Computed values

Within PBEsol, PdB₂SiO₆ (space group R-3, rhombohedral) is found to have an enthalpy of formation of -1.98 eV/atom.